compound & space group & theory & result \\
\hline
Pt₄Cu₃Zn & I4/mmm, #139 & r2SCAN & average Bader volume per Pt atom 17.2 Å3; average Bader volume per Cu atom 10.1 Å3; average Bader volume per Zn atom 9.8 Å3 \\
YSc2AgC & P4/mmm & r2SCAN & E_f -0.42 eV/atom \\